Within PBE+D3(BJ), Ge2CO2 (I-4m2, No. 119) is found to have a cell length a of 3.131 Å, a lattice constant c of 12.41 Å, a D_calc of 5.168 g cm⁻³ and a mean distance to the closest neighbouring atom of 1.846 Å.